{"formula": "AlCr₃Zn₂Se₈", "sg": "R3̄m, #166", "case": "Zn_Cr×, 28-atom supercell", "xc": "r2SCAN+rVV10", "remark": "doubtful: the moment doesn't fit the electron count, so bands are partly filled on this k-mesh", "net spin magnetization integrated over the cell [Bohr magnetons]": 14.15, "maximum site-projected spin moment [Bohr magnetons]": 3.031}
{"formula": "Ga6AlAs4Sb3", "sg": "P1", "case": "neutral Al interstitial, 28-atom cell, from the pure elements", "xc": "hybrid DFT (HSE06)", "remark": "doubtful: it includes the strain energy of another functional's geometry", "formation energy E_f [eV]": 3.11}
{"formula": "FeRb₂H₄", "sg": "I4/mmm, #139", "xc": "PBEsol+SOC", "net magnetization [Bohr magnetons per atom]": 0.29}
{"formula": "In₂ScLu₅O", "sg": "I4mm, #107", "xc": "DFT (r2SCAN)", "density [g/cm3]": 9.497, "nearest-neighbor distance averaged over all atoms [Å]": 2.530, "unit-cell parameter a [Å]": 6.618, "unit-cell edge length c [Å]": 9.304, "average Sc nearest-neighbor distance [Å]": 2.212, "average Lu nearest-neighbor distance [Å]": 2.350}